At the r2SCAN level, trigonal Li₃PrSb₂ (space group P-3m1) shows a V/N of 22.8 Å³/atom.

According to HSE06, ScZr<sub>2</sub>NbC<sub>4</sub> (space group #74) has a V/N of 12.2 Å³/atom.

According to GFN1-xTB (tight binding), Si<sub>4</sub>CSnGe<sub>2</sub> (space group #8) (remark: doubtful: it relaxed to a cell whose proportions differ from the given one's by over 8%) has a V/N of 19.3 Å³/atom.

According to PET-OMat-S (machine-learned potential), TiSiGe (space group #43) has a V/N of 15.2 Å³/atom.